Computed values

| Formula | Symmetry | System | Functional | Remark | Surface energy γ [J/m^2] | experiment |
|---|---|---|---|---|---|---|
| Sc3TaRu4 | I4/mmm | (314) surface | r²SCAN | - | 2.48 | - |
| Cu2ZnIn2S5(010) surface | #8 | - | r²SCAN+rVV10 | - | 0.70 | - |
| Ag2HgSiTe3Se(001) surface | #8 | - | r²SCAN+rVV10 | - | 0.35 | - |
| MgRuO4(100) surface | #109 | - | r²SCAN | - | 0.52 | - |
| hexagonal tungsten carbide(30-31) surface | - | - | r²SCAN | - | 4.00 | WC (P-6m2): mean surface energy = 2.8 J/m² |
| In4Sb3Se(101) surface | #121 | - | r²SCAN+rVV10 | - | 0.39 | - |
| Sr15Co8SnNb8O48(10-1) surface | #5 | no spin | r²SCAN+U | may be polar | 1.65 | - |
| Zr6Pd7Al16(100) surface | #225 | - | GGA-PBEsol | - | 1.97 | - |
| Bi4As3Se(20-1) surface | #6 | - | r²SCAN+rVV10 | - | 0.45 | - |
| Sr2Ta5O9 | P4/mmm | (101) surface | r²SCAN | - | 1.67 | - |
| CaCu5-type SrCu5 | P6/mmm | (10-10) surface | r²SCAN | - | 1.08 | - |
| Ag2Ga2Se3S | C2 | (20-1) surface | r²SCAN+rVV10 | - | 0.53 | - |
| Cd4BeTe5(121) surface | #82 | - | r²SCAN+rVV10 | - | 0.52 | - |
| SrSc2Te4 | Pnma | (111) surface | r²SCAN+rVV10 | - | 0.69 | - |
| lithium copper vanadate (LiCuVO4) | #74 | (001) facet | r²SCAN | may be polar | 1.08 | - |
| Zr6Ni16Al7(111) surface | #225 | no spin | r²SCAN | - | 2.27 | - |
| La7CrTi8Sb8O48(10-11) surface | #149 | - | r²SCAN | - | 0.93 | - |
| SrSi2B2O8 | P-1 | (101) surface | r²SCAN+rVV10 | - | 0.88 | - |
| Fe6Ga2Al(10-10) surface | #164 | - | r²SCAN | - | 1.92 | - |
| HfNb2Re(011) surface | #71 | - | r²SCAN | - | 2.62 | - |
| Sr4PtO6(12-32) surface | #167 | - | r²SCAN+rVV10 | - | 1.38 | - |
| LaGaTeO6(10-12) surface | #163 | - | r²SCAN | - | 1.06 | - |
| La7Pd3(0001) surface | #186 | - | r²SCAN | - | 0.89 | - |
| HfZr4O(331) surface | #15 | - | r²SCAN | - | 1.90 | - |
| SmBiTe3(11-20) surface | #160 | - | r²SCAN+rVV10 | - | 0.67 | - |
| W2Al(01-11) surface | #164 | - | r²SCAN | - | 2.60 | - |
| TaNbC | P3m1 | (01-12) surface | r²SCAN | - | 2.93 | - |
| Ga2Se5(10-1) surface | #12 | - | r²SCAN+rVV10 | - | 0.17 | - |
| PbNi2V2O8 | I41cd | (301) surface | r²SCAN+U | - | 0.98 | - |
| Ti6ON2(011) surface | #58 | - | r²SCAN | - | 2.48 | - |
| Ag8In7TcTe8Se8(11-1) surface | #5 | - | r²SCAN | perhaps lowered by a distortion | 0.34 | - |
| Aurivillius-phase strontium bismuth tantalate(100) surface | #36 | - | r²SCAN | - | 0.95 | - |